Calculated properties

MnRhGa (space group Pnma)
functional: HSE06
remark: not the ground state
DOS near E_F (about ±0.4 eV): 0.374 states/eV per atom
DOS spin polarization near E_F: -3.68 %
maximum spin magnetic moment on a single atom: 4.023 μB